Crystal & Space group & System & Theory & Remark & Result \\
\hline
HfPtS4 & No. 10 & - & HSE06 & - & calculated bandgap energy 1.3 eV \\
Al3GaN6Sc2 & No. 8 & - & MACE-MPA-0 (machine-learned potential) & - & ΔH_f -1.3 eV atom⁻¹ \\
Ca2H6Os & No. 225 & +1% biaxial strain in the (110) plane & MACE-MPA-0 (machine-learned potential) & without LO-TO splitting & highest optical phonon frequency at Γ 1906 cm⁻¹ \\
ordered Na0.5Li0.5Cl0.5I0.5 & No. 123 & - & PBE & - & ΔH_f -1.5 eV atom⁻¹ \\
ordered Ga0.5Al0.5P0.5Sb0.5 & No. 25 & on the lattice of GaAlAsSb & HSE06 & doubtful: the step to a band edge, which was taken from another method's bands, may not hold here & calculated direct band gap 0.851 eV \\
O5SnW & No. 107 & at 15 GPa & SevenNet-0 (machine-learned potential) & - & volume 16 A^3/atom \\
CaSe4Y2 & No. 227 & - & r2SCAN & - & volume 31 A^3/atom \\
NiPdSn2 & No. 31 & - & PBEsol & - & ΔH_f -0.4 eV atom⁻¹ \\
GeSc2Se2Te2 & I-4m2 & +1% uniaxial strain along [100] & PBEsol & - & volume 26 A^3/atom \\
CoGeNiSi & No. 99 & +3% biaxial strain in the (100) plane, other dimensions held & LDA & - & density of states N(E) averaged over approximately E_F ± 0.2 eV 0.522 states/eV per atom; average electron speed at the Fermi level 3.282 10⁵ m/s; strain energy 26.41 meV per atom; average in-plane stress (σ_xx + σ_yy)/2 (tensile > 0) 11.12 GPa \\
AlFe4Zr & No. 51 & spins alternating (110) planes & PBEsol & - & density of states N(E) averaged over approximately E_F ± 0.4 eV 1.367 states/eV per atom; maximum spin magnetic moment on a single atom 0.936 Bohr magnetons; E − E_FM (reference started ferromagnetic) 113.7 meV per Fe atom \\
C3HfTa2 & No. 139 & - & WC & - & density of states N(E) averaged over approximately E_F ± 0.2 eV 0.283 states/eV per atom \\
C6PbSi5 & No. 156 & -2.4% biaxial strain in the (0001) plane & LDA & doubtful: the gap is so narrow that the bands may be crossed or inverted & calculated direct band gap 1.644 eV \\
AlB5P6 & No. 38 & at 0.5 GPa & vdW-DF-C09 & - & density of states N(E) averaged over approximately E_F ± 0.4 eV 0.069 states/eV per atom \\
gallium nitride & No. 194 & - & r2SCAN+D3(BJ) & doubtful: it includes the strain energy of another functional's geometry & energy relative to wurtzite 540.7 meV per atom \\
Nb2Ru9Ta & No. 123 & -2.4% uniaxial strain along [110] & optB88-vdW & - & calculated bandgap energy 0.0 eV \\
germanium monosulfide & - & free-standing 2D crystal, -3% biaxial strain in its plane & HSE06@PBE & - & EA 3.2 eV \\
Cr8Fe3NiO16 & No. 1 & - & PBE+U & - & ΔH_f -2.1 eV atom⁻¹ \\
CuPt-ordered InP0.5As0.5 & - & -1% biaxial strain in the (0001) plane & MACE-MPA-0 (machine-learned potential) & without LO-TO splitting & highest optical phonon frequency at Γ 293 cm⁻¹ \\
ordered W0.5Mo0.5B2 & No. 166 & -1.5% biaxial strain in the (10-10) plane & LDA & - & calculated bandgap energy 0.0 eV \\
ordered Ta0.5Nb0.5WS4 & No. 65 & +4.5% shear strain between [001] and [100] & GFN1-xTB (tight binding) & - & density of states N(E) averaged over approximately E_F ± 0.4 eV 0.645 states/eV per atom; strain energy 8.437 meV per atom; σ_shear 3.168 GPa \\
MoO12Te3 & No. 99 & on the lattice of W3MoO12 & TPSS & - & calculated bandgap energy 0.0 eV \\
WTe2 & Pmn21 & +1% uniaxial strain along [010] & PBE+D3(BJ) & - & volume 25 A^3/atom \\
ordered Ga0.5Al0.5N & No. 156 & -3.6% biaxial strain in the (0001) plane & LAK & - & CBM effective mass 0.29 mₑ \\